## ferroelectric lithium tantalate (R3c, #161), Co_Ta
r2SCAN results
on-site magnetic moment of Co in the +1 charge state, integrated over the PAW sphere: 1.48 μB
on-site magnetic moment of Co in the 0 charge state, integrated over the PAW sphere: 1.29 μB
on-site magnetic moment of Co in the -1 charge state, integrated over the PAW sphere: 0.87 μB
on-site magnetic moment of Co in the -3 charge state, integrated over the PAW sphere: 2.66 μB

## HfO2 (P42/nmc), interstitial Co
r2SCAN results
remark: a lower state may be missing; this charge state isn't settled
on-site magnetic moment of Co in the +7 charge state, integrated over the PAW sphere: 1.35 μB
on-site magnetic moment of Co in the +6 charge state, integrated over the PAW sphere: 0.84 μB
on-site magnetic moment of Co in the +2 charge state, integrated over the PAW sphere: 2.52 μB
on-site magnetic moment of Co in the +1 charge state, integrated over the PAW sphere: 1.86 μB
on-site magnetic moment of Co in the 0 charge state, integrated over the PAW sphere: 1.26 μB